Calculated properties

Calculations on the 121Sb Mössbauer spectrum of Cr2Cu3Sb4 (space group P63/mmc) with r²SCAN yield a mean isomer shift against InSb of 0.15 mm/s.